Calculated properties

HSE12s gives a substitutional Ga impurity at the Cu site (Ga<sub>Cu</sub>) in cubic Pt<sub>7</sub>Cu (#225) (1 out of 4) a density of states within about 0.4 eV of the Fermi level of 0.823 states/eV per atom.